Relaxed structures from a DFT study of N2O adsorbed on amorphous HfO2 with 6.7 F per nm²

They can include metastable forms and reference structures, such as a clean host or a free molecule. Learned potentials proposed many of the starting structures, and made any amorphous part.

A slab (F8H6Hf28N2O56), relaxed in r2SCAN+rVV10 with the first 49 atoms held:
100
Lattice="11.0452 0 0 -0.3012 10.8186 0 0 0 30" pbc="T T F"
H 3.936 6.808 5
O 4.146 7.473 5.655
H 0.503 1.544 6.021
H 2.618 3.776 6.006
O 1.034 0.885 6.479
O 1.971 3.436 6.627
H 6.892 8.544 6.691
O 1.544 9.102 6.869
O 9.528 8.735 7.066
Hf 3.057 7.979 7.209
H 4.377 10.627 7.22
O 2.018 6.307 7.3
O 4.565 9.685 7.311
O 6.901 8.257 7.61
Hf -0.088 9.996 7.559
O 10.165 4.413 7.75
Hf 2.333 1.742 7.914
O 4.261 1.958 7.916
Hf 1.026 4.792 7.981
H 6.879 6.044 7.958
O 9.872 0.572 8.287
O 6.962 5.309 8.578
O 7.571 2.533 8.751
Hf 8.725 8.243 8.782
O 1.72 0.124 8.932
Hf 5.617 9.168 9.042
O 1.548 3.061 9.13
Hf 8.717 4.309 9.109
O 3.958 7.954 9.117
Hf 5.618 2.347 9.356
O 9.403 6.454 9.389
O 10.53 9.066 9.431
O 5.564 0.263 9.567
Hf 8.797 1.012 9.78
O 7.66 9.826 9.836
O 0.983 5.385 9.872
O 5.046 4.194 9.951
O 6.887 7.56 9.973
O 9.74 2.813 10.215
Hf 6.206 5.764 10.69
O 1.466 8.172 10.661
Hf 0.733 10.249 10.7
Hf -0.152 6.857 10.828
Hf 0.517 3.438 10.92
O 7.726 4.499 10.956
O 4.279 2.079 11.061
O 6.846 1.814 11.203
Hf 3.387 7.977 11.179
O 5.192 9.052 11.168
O 9.949 0.183 11.266
O 0.978 1.497 11.352
O 4.184 6.147 11.363
O 10.296 5.044 11.612
O 2.776 10.2 11.585
Hf 5.152 0.318 11.655
Hf 7.391 8.705 11.737
Hf 4.04 3.958 11.818
O 9.409 8.121 11.817
O 2.053 4.096 12.182
O 6.868 6.837 12.386
O 6.702 10.456 12.505
Hf 7.391 3.175 12.611
O 5.779 4.393 12.658
O 0.417 9.898 12.729
O 0.403 6.856 12.931
Hf 10.738 1.067 12.996
O -0.043 3.149 13.245
O 2.97 8.097 13.232
O 8.807 1.781 13.328
O 4.451 0.124 13.57
O 3.795 2.73 13.552
Hf 10.299 5.13 13.596
O 8.31 4.739 13.76
Hf 10.131 8.617 13.768
Hf 2.228 10.115 13.757
O 7.871 8.675 13.914
O 1.531 1.187 14.032
O 6.426 1.895 14.015
Hf 1.917 3.305 14.121
Hf 7.809 0.207 14.174
Hf 7.498 6.608 14.243
O 3.313 5.194 14.353
Hf 1.903 6.859 14.398
O 9.532 10.516 14.358
O 9.489 6.825 14.62
F 5.475 7.142 14.727
O 0.85 5.026 14.842
Hf 4.656 1.618 14.934
O 0.953 8.615 14.865
F 3.308 0.009 15.637
F 6.527 0.058 15.716
F 5.246 3.594 15.678
Hf 4.633 5.531 15.752
F 2.858 2.688 15.878
F 6.781 5.629 15.941
F 3.173 7.074 16.05
O 4.831 1.47 17.356
F 4.202 5.233 17.579
N 3.836 1.408 18.014
N 2.922 1.344 18.652

A slab (F8H6Hf28N2O56), relaxed in r2SCAN+rVV10 with the first 49 atoms held:
100
Lattice="11.0452 0 0 -0.3012 10.8186 0 0 0 30" pbc="T T F"
H 3.936 6.808 5
O 4.146 7.473 5.655
H 0.503 1.544 6.021
H 2.618 3.776 6.006
O 1.034 0.885 6.479
O 1.971 3.436 6.627
H 6.892 8.544 6.691
O 1.544 9.102 6.869
O 9.528 8.735 7.066
Hf 3.057 7.979 7.209
H 4.377 10.627 7.22
O 2.018 6.307 7.3
O 4.565 9.685 7.311
O 6.901 8.257 7.61
Hf -0.088 9.996 7.559
O 10.165 4.413 7.75
Hf 2.333 1.742 7.914
O 4.261 1.958 7.916
Hf 1.026 4.792 7.981
H 6.879 6.044 7.958
O 9.872 0.572 8.287
O 6.962 5.309 8.578
O 7.571 2.533 8.751
Hf 8.725 8.243 8.782
O 1.72 0.124 8.932
Hf 5.617 9.168 9.042
O 1.548 3.061 9.13
Hf 8.717 4.309 9.109
O 3.958 7.954 9.117
Hf 5.618 2.347 9.356
O 9.403 6.454 9.389
O 10.53 9.066 9.431
O 5.564 0.263 9.567
Hf 8.797 1.012 9.78
O 7.66 9.826 9.836
O 0.983 5.385 9.872
O 5.046 4.194 9.951
O 6.887 7.56 9.973
O 9.74 2.813 10.215
Hf 6.206 5.764 10.69
O 1.466 8.172 10.661
Hf 0.733 10.249 10.7
Hf -0.152 6.857 10.828
Hf 0.517 3.438 10.92
O 7.726 4.499 10.956
O 4.279 2.079 11.061
O 6.846 1.814 11.203
Hf 3.387 7.977 11.179
O 5.192 9.052 11.168
O 9.955 0.185 11.264
O 0.985 1.502 11.349
O 4.184 6.147 11.361
O 10.292 5.047 11.609
O 2.786 10.2 11.585
Hf 5.148 0.307 11.655
Hf 7.387 8.711 11.736
Hf 4.026 3.967 11.795
O 9.412 8.121 11.803
O 2.042 4.123 12.179
O 6.858 6.84 12.39
O 6.682 10.445 12.52
Hf 7.375 3.159 12.63
O 5.764 4.371 12.658
O 0.43 9.902 12.723
O 0.398 6.864 12.93
Hf 10.747 1.076 12.991
O -0.044 3.159 13.243
O 2.969 8.102 13.232
O 8.813 1.791 13.326
O 3.771 2.771 13.528
O 4.446 0.15 13.578
Hf 10.284 5.136 13.591
O 8.295 4.743 13.755
Hf 10.139 8.614 13.753
Hf 2.227 10.123 13.761
O 7.899 8.679 13.893
O 1.541 1.203 14.025
O 6.431 1.844 14.128
Hf 1.897 3.34 14.12
Hf 7.858 0.181 14.187
Hf 7.5 6.62 14.244
O 9.572 10.519 14.341
O 3.293 5.221 14.377
Hf 1.895 6.871 14.4
O 9.489 6.827 14.618
F 5.48 7.177 14.731
O 0.829 5.041 14.844
Hf 4.58 1.677 14.916
O 0.953 8.629 14.864
F 3.313 0.029 15.64
F 5.209 3.642 15.669
Hf 4.628 5.58 15.764
F 2.84 2.714 15.869
F 6.778 5.649 15.939
F 6.721 10.667 15.924
F 3.165 7.12 16.049
N 5.144 1.351 17.263
F 4.248 5.331 17.606
N 5.577 0.716 18.083
O 6.021 0.079 18.948

A slab (F8H6Hf28N2O56), relaxed in r2SCAN+rVV10 with the first 49 atoms held:
100
Lattice="11.0452 0 0 -0.3012 10.8186 0 0 0 30" pbc="T T F"
H 3.936 6.808 5
O 4.146 7.473 5.655
H 0.503 1.544 6.021
H 2.618 3.776 6.006
O 1.034 0.885 6.479
O 1.971 3.436 6.627
H 6.892 8.544 6.691
O 1.544 9.102 6.869
O 9.528 8.735 7.066
Hf 3.057 7.979 7.209
H 4.377 10.627 7.22
O 2.018 6.307 7.3
O 4.565 9.685 7.311
O 6.901 8.257 7.61
Hf -0.088 9.996 7.559
O 10.165 4.413 7.75
Hf 2.333 1.742 7.914
O 4.261 1.958 7.916
Hf 1.026 4.792 7.981
H 6.879 6.044 7.958
O 9.872 0.572 8.287
O 6.962 5.309 8.578
O 7.571 2.533 8.751
Hf 8.725 8.243 8.782
O 1.72 0.124 8.932
Hf 5.617 9.168 9.042
O 1.548 3.061 9.13
Hf 8.717 4.309 9.109
O 3.958 7.954 9.117
Hf 5.618 2.347 9.356
O 9.403 6.454 9.389
O 10.53 9.066 9.431
O 5.564 0.263 9.567
Hf 8.797 1.012 9.78
O 7.66 9.826 9.836
O 0.983 5.385 9.872
O 5.046 4.194 9.951
O 6.887 7.56 9.973
O 9.74 2.813 10.215
Hf 6.206 5.764 10.69
O 1.466 8.172 10.661
Hf 0.733 10.249 10.7
Hf -0.152 6.857 10.828
Hf 0.517 3.438 10.92
O 7.726 4.499 10.956
O 4.279 2.079 11.061
O 6.846 1.814 11.203
Hf 3.387 7.977 11.179
O 5.192 9.052 11.168
O 9.938 0.184 11.267
O 0.973 1.492 11.348
O 4.183 6.145 11.364
O 10.293 5.043 11.605
O 2.763 10.188 11.578
Hf 5.168 0.324 11.652
Hf 4.036 3.958 11.82
O 9.399 8.12 11.824
Hf 7.386 8.711 11.752
O 2.05 4.093 12.19
O 6.864 6.837 12.389
O 6.703 10.461 12.541
Hf 7.389 3.18 12.608
O 5.779 4.399 12.662
O 0.403 9.889 12.729
O 0.402 6.854 12.93
Hf 10.727 1.058 12.986
O -0.045 3.142 13.234
O 2.973 8.086 13.234
O 8.799 1.781 13.352
O 4.422 0.127 13.537
O 3.792 2.727 13.542
Hf 10.304 5.13 13.588
Hf 2.218 10.104 13.748
O 8.319 4.723 13.761
Hf 10.118 8.611 13.775
O 7.857 8.657 13.938
O 1.524 1.171 14.024
O 6.407 1.916 13.989
Hf 1.913 3.29 14.132
Hf 7.773 0.249 14.225
Hf 7.491 6.593 14.243
O 3.314 5.156 14.381
Hf 1.91 6.85 14.403
O 9.512 10.514 14.357
O 9.485 6.812 14.621
O 0.852 5.025 14.835
F 5.478 7.106 14.769
Hf 4.627 1.591 14.919
O 0.949 8.603 14.865
F 3.332 0.002 15.633
F 6.284 0.122 15.67
F 5.219 3.503 15.796
Hf 4.639 5.481 15.779
F 2.874 2.622 15.869
F 6.782 5.543 15.914
F 3.178 7.046 16.049
N 9.627 1.954 16.307
N 10.626 2.458 16.259
O 8.564 1.425 16.362
F 4.23 5.275 17.617

A slab (F8H6Hf28N2O56), relaxed in r2SCAN+rVV10 with the first 49 atoms held:
100
Lattice="11.0452 0 0 -0.3012 10.8186 0 0 0 30" pbc="T T F"
H 3.936 6.808 5
O 4.146 7.473 5.655
H 0.503 1.544 6.021
H 2.618 3.776 6.006
O 1.034 0.885 6.479
O 1.971 3.436 6.627
H 6.892 8.544 6.691
O 1.544 9.102 6.869
O 9.528 8.735 7.066
Hf 3.057 7.979 7.209
H 4.377 10.627 7.22
O 2.018 6.307 7.3
O 4.565 9.685 7.311
O 6.901 8.257 7.61
Hf -0.088 9.996 7.559
O 10.165 4.413 7.75
Hf 2.333 1.742 7.914
O 4.261 1.958 7.916
Hf 1.026 4.792 7.981
H 6.879 6.044 7.958
O 9.872 0.572 8.287
O 6.962 5.309 8.578
O 7.571 2.533 8.751
Hf 8.725 8.243 8.782
O 1.72 0.124 8.932
Hf 5.617 9.168 9.042
O 1.548 3.061 9.13
Hf 8.717 4.309 9.109
O 3.958 7.954 9.117
Hf 5.618 2.347 9.356
O 9.403 6.454 9.389
O 10.53 9.066 9.431
O 5.564 0.263 9.567
Hf 8.797 1.012 9.78
O 7.66 9.826 9.836
O 0.983 5.385 9.872
O 5.046 4.194 9.951
O 6.887 7.56 9.973
O 9.74 2.813 10.215
Hf 6.206 5.764 10.69
O 1.466 8.172 10.661
Hf 0.733 10.249 10.7
Hf -0.152 6.857 10.828
Hf 0.517 3.438 10.92
O 7.726 4.499 10.956
O 4.279 2.079 11.061
O 6.846 1.814 11.203
Hf 3.387 7.977 11.179
O 5.192 9.052 11.168
O 9.954 0.185 11.264
O 0.985 1.502 11.349
O 4.184 6.147 11.361
O 10.292 5.047 11.609
O 2.786 10.2 11.585
Hf 5.149 0.307 11.655
Hf 7.387 8.711 11.736
Hf 4.026 3.967 11.795
O 9.412 8.121 11.803
O 2.042 4.123 12.179
O 6.858 6.84 12.39
O 6.682 10.445 12.52
Hf 7.375 3.159 12.63
O 5.765 4.372 12.658
O 0.43 9.902 12.723
O 0.398 6.864 12.93
Hf 10.746 1.076 12.991
O -0.044 3.159 13.243
O 2.969 8.102 13.232
O 8.812 1.791 13.327
O 3.77 2.771 13.528
O 4.446 0.15 13.578
Hf 10.284 5.136 13.591
O 8.295 4.743 13.755
Hf 10.139 8.614 13.754
Hf 2.227 10.122 13.761
O 7.898 8.678 13.893
O 1.541 1.203 14.025
O 6.43 1.844 14.127
Hf 1.897 3.34 14.12
Hf 7.857 0.181 14.188
Hf 7.5 6.62 14.244
O 9.571 10.518 14.341
O 3.293 5.221 14.377
Hf 1.895 6.871 14.4
O 9.489 6.827 14.618
F 5.48 7.176 14.731
O 0.829 5.041 14.844
Hf 4.58 1.677 14.916
O 0.953 8.629 14.864
F 3.313 0.028 15.64
F 5.209 3.641 15.67
Hf 4.628 5.58 15.764
F 2.839 2.713 15.869
F 6.778 5.649 15.939
F 6.715 10.669 15.923
F 3.166 7.12 16.049
N 5.131 1.345 17.265
F 4.247 5.33 17.606
N 5.524 0.681 18.082
O 5.929 0.015 18.946

A slab (F8H6Hf28N2O56), relaxed in r2SCAN+rVV10 with the first 49 atoms held:
100
Lattice="11.0452 0 0 -0.3012 10.8186 0 0 0 30" pbc="T T F"
H 3.936 6.808 5
O 4.146 7.473 5.655
H 0.503 1.544 6.021
H 2.618 3.776 6.006
O 1.034 0.885 6.479
O 1.971 3.436 6.627
H 6.892 8.544 6.691
O 1.544 9.102 6.869
O 9.528 8.735 7.066
Hf 3.057 7.979 7.209
H 4.377 10.627 7.22
O 2.018 6.307 7.3
O 4.565 9.685 7.311
O 6.901 8.257 7.61
Hf -0.088 9.996 7.559
O 10.165 4.413 7.75
Hf 2.333 1.742 7.914
O 4.261 1.958 7.916
Hf 1.026 4.792 7.981
H 6.879 6.044 7.958
O 9.872 0.572 8.287
O 6.962 5.309 8.578
O 7.571 2.533 8.751
Hf 8.725 8.243 8.782
O 1.72 0.124 8.932
Hf 5.617 9.168 9.042
O 1.548 3.061 9.13
Hf 8.717 4.309 9.109
O 3.958 7.954 9.117
Hf 5.618 2.347 9.356
O 9.403 6.454 9.389
O 10.53 9.066 9.431
O 5.564 0.263 9.567
Hf 8.797 1.012 9.78
O 7.66 9.826 9.836
O 0.983 5.385 9.872
O 5.046 4.194 9.951
O 6.887 7.56 9.973
O 9.74 2.813 10.215
Hf 6.206 5.764 10.69
O 1.466 8.172 10.661
Hf 0.733 10.249 10.7
Hf -0.152 6.857 10.828
Hf 0.517 3.438 10.92
O 7.726 4.499 10.956
O 4.279 2.079 11.061
O 6.846 1.814 11.203
Hf 3.387 7.977 11.179
O 5.192 9.052 11.168
O 9.938 0.184 11.274
O 0.973 1.491 11.347
O 4.182 6.144 11.362
O 10.294 5.045 11.608
O 2.768 10.193 11.585
Hf 5.165 0.324 11.651
Hf 7.391 8.705 11.743
Hf 4.035 3.959 11.818
O 9.403 8.12 11.822
O 2.05 4.093 12.194
O 6.862 6.837 12.389
O 6.707 10.458 12.514
Hf 7.39 3.18 12.608
O 5.775 4.395 12.661
O 0.408 9.89 12.73
O 0.399 6.857 12.932
Hf 10.733 1.063 12.994
O -0.04 3.144 13.224
O 2.977 8.083 13.231
O 8.8 1.778 13.339
O 3.786 2.724 13.544
O 4.45 0.108 13.552
Hf 10.3 5.128 13.593
O 8.312 4.736 13.751
Hf 10.126 8.613 13.775
Hf 2.228 10.103 13.75
O 7.862 8.671 13.925
O 1.544 1.161 14.017
O 6.406 1.903 13.974
Hf 1.904 3.298 14.141
Hf 7.791 0.229 14.185
Hf 7.493 6.598 14.244
O 3.316 5.153 14.382
Hf 1.911 6.851 14.402
O 9.522 10.521 14.374
O 9.484 6.819 14.619
O 0.854 5.034 14.83
F 5.479 7.114 14.763
Hf 4.634 1.606 14.909
O 0.958 8.607 14.863
F 3.357 0.018 15.642
F 6.454 0.169 15.733
F 5.229 3.51 15.782
Hf 4.641 5.488 15.777
F 2.884 2.623 15.876
F 6.782 5.556 15.913
F 3.183 7.053 16.045
N -0.03 2.334 16.222
N 0.306 1.359 16.685
O 0.651 0.346 17.153
F 4.222 5.267 17.61
